At the transition-state theory on r2SCAN+rVV10 (no better than guessing on published processes) level, the initial uptake of MoCl5 after the inhibitor bis(dimethylamino)dimethylsilane (100 Pa; a layer with a one-molecule gap in each cell wherever it stays) on uncovered TiN(100) compared with amorphous SiO$_{2}$ having an OH density of 4.1 nm⁻² (at 10 Pa precursor) (remark: this method missed its lab check on sticking probabilities; first steps on ideal surfaces, not a film's selectivity; one patch of a glass that a learned potential made; the slab has a lower form; this approach missed its lab check on selectivity) shows a log10 of the uptake rate on TiN(100) over that on SiO2 (250 °C) of 4.9.